Yb₂MgSi₂ [P4/mbm] by r²SCAN → magnitude of the spin contribution to the ytterbium magnetic moment in the presence of SOC 0.21 μ_B
Sc₄CCl₆ [Pbam] by r²SCAN → mean net atomic charge of Sc from Bader analysis 1.74 e, mean net atomic charge of C from Bader analysis -2.38 e, mean net atomic charge of Cl from Bader analysis -0.76 e
Pt₃Au [Pm-3m] by r²SCAN → 5d orbital population per Pt atom (occupied states) 9.0, centre of gravity of the occupied Pt 5d states with respect to the Fermi energy -3.03 eV, 5d orbital population per Au atom (occupied states) 9.6, centre of gravity of the occupied Au 5d states with respect to the Fermi energy -4.36 eV
Ba₈Au₂In [C2/m] by r²SCAN → indium site moment 0.08 μ_B
Li2CuNiO4 [C2/c] by r2SCAN+U → hull distance 38 meV/atom, theoretical density 4.73 g/cm^3
Y₉Al₃N₂ [P-3m1] by r²SCAN → unscreened plasma frequency 2.31 eV, RMS Fermi velocity 2.57 ×10⁵ m/s, interconnect figure of merit ρλ 26.0 ×10⁻¹⁶ Ω m², minimum unscreened plasma frequency 2.13 eV, ω_p,max 2.39 eV, product of bulk resistivity and mean free path (ρ_0λ) along the optimal axis 24.4 ×10⁻¹⁶ Ω m²
KCu₇S₄ [P1] by r²SCAN → mean net atomic charge of K from Bader analysis 0.83 e, mean net atomic charge of Cu from Bader analysis 0.40 e, mean net atomic charge of S from Bader analysis -0.90 e
Ag3In8Ga [Pm-3m] by r²SCAN → volume per atom 24.3 Å^3/atom
Mn₂ZrGe₄O₁₂ [P4/nbm] by r2SCAN+U → hole effective mass in the ab plane 14 m_e, c-axis hole effective mass 11 m_e
Mg₂Pt₃In₂ [R-3m] by r²SCAN → PDOS(E_F) of platinum 5d orbitals per eV per atom of Pt 0.15, PDOS(E_F) of indium 5s orbitals per eV per atom of In 0.049, PDOS(E_F) of indium 5p orbitals per eV per atom of In 0.32
beta-Cr₂P₂O₇ by r2SCAN+U → m_h* at 3° from [10−1] 1.7 m_e, effective mass of holes in the b direction 8.8 m_e, hole effective mass at 24° from the normal to the ab plane 21 m_e
V₃W [Fm-3m] by r²SCAN → σ_abs/V for a small spherical nanoparticle in water at λ = 400–700 nm 11 μm²/μm³, σ_abs/V for a small spherical nanoparticle in water at λ = 700–1350 nm 5.1 μm²/μm³